r²SCAN predicts that NaHf5Ti2Si7Te7 (space group Cc) has a theoretical band gap of 0.0 eV.

HSE gives KZnRhSe3 (space group R3m) a theoretical band gap of 2.0 eV.

r2SCANh predicts that ordered Mg0.8Cd0.2O (space group P2_1/m, No. 11) has an atomic volume of 12 Å^3/atom.

r²SCAN predicts that Ni2GaAlSi (space group P3m1, No. 156) has a ΔH_f of -0.5 eV per atom.

r2SCAN+rVV10 predicts that ZnInSnN3 (space group Cc, No. 9) has an atomic volume of 14 Å^3/atom.

G₀W₀@r2SCAN gives Mg3Sn3Sb2I12 (space group P3m1, No. 156) (start: r²SCAN) a G0W0-corrected r2SCAN minimum direct band gap of 1.63 eV and an offset of the smallest direct gap above the band gap in G0W0 starting from r2SCAN of 0.08 eV.

r2SCAN+U, scaled to measurement predicts that CaPbMgWO6 (space group Pc, No. 7) has a Mn²⁺ emission energy (r2SCAN+U) of 1.64 eV.

r2SCAN+rVV10 gives MgB2N2 (space group R-3m, No. 166) a rigidity modulus of 241 GPa and a Young's modulus of 553 GPa.